LaBN2 (space group P-1), at 600 K by r²SCAN => median mean free path Λ of thermal energy carriers 16 nm, median heat-carrier speed 2.7 km/s, median τ of heat-carrying phonons 5.3 ps